Calculated properties

[r²SCAN] hexagonal silica [P6_222, No. 180] (remark: doubtful): hole mass (harmonic mean over directions) = 2.768 m_e
[GGA-PBEsol] tetragonal ordered Hg0.2Cd0.8Te [I-4, No. 82], on the lattice of HgZn4Te5: hole mass (harmonic mean over directions) = 0.144 m_e
[MS2] SnSiO4 [C2] (remark: doubtful): hole mass (harmonic mean over directions) = 7.247 m_e
[r²SCAN] SnWO5 [I4mm], on the lattice of TiWO5 (remark: doubtful): hole mass (harmonic mean over directions) = 1.404 m_e
[revPBE] elpasolite K2NaYF6 (remark: doubtful): hole mass (harmonic mean over directions) = 4.928 m_e
[RPBE] monoclinic NbVO5 [Cm, No. 8], -3.6% biaxial strain in the (001) plane, other dimensions held: hole mass (harmonic mean over directions) = 2.011 m_e
[r²SCAN] hexagonal NaZnCO3F [P-6m2, No. 187], at 4 GPa (remark: doubtful): hole mass (harmonic mean over directions) = 2.482 m_e
[r2SCAN+D3(BJ)-ATM] tetragonal NaLiI6O16 [P-4, No. 81], +0.8% biaxial strain in the (100) plane (remark: doubtful): hole mass (harmonic mean over directions) = 2.787 m_e
[GGA-PBEsol] monoclinic Zr3Ge3N8 [C2, No. 5], +1% biaxial strain in the (100) plane, other dimensions held: hole mass (harmonic mean over directions) = 0.926 m_e, energy relative to the unstrained cell = 2.195 meV/atom, mean in-plane stress, positive in tension = 3.009 GPa
[GGA-PBE] Ba2FeTaO6 [Fm-3m] (remark: doubtful: the gap is so narrow that the bands may be inverted): hole mass (harmonic mean over directions) = 0.708 m_e
[vdW-DF] tetragonal MgCdGe2P4 [I-4, No. 82], +2.4% biaxial strain in the (001) plane, other dimensions held: hole mass (harmonic mean over directions) = 0.226 m_e
[optB88-vdW] monoclinic ScGa2BN4 [Pm, No. 6]: hole mass (harmonic mean over directions) = 0.462 m_e
[GLLB-SC] InPS4 [I-4], +3% uniaxial strain along [100] (remark: doubtful): hole mass (harmonic mean over directions) = 1.072 m_e
[GGA-PBE] rhombohedral ordered AlP0.5Sb0.5 [R3m, No. 160]: hole mass (harmonic mean over directions) = 0.220 m_e
[PBE+D3] θ-Al2O3 [C2/m], -2% biaxial strain in the (001) plane: hole mass (harmonic mean over directions) = 3.913 m_e
[GGA-PBE] monoclinic WMoS2Se2 [Pm, No. 6]: hole mass (harmonic mean over directions) = 0.750 m_e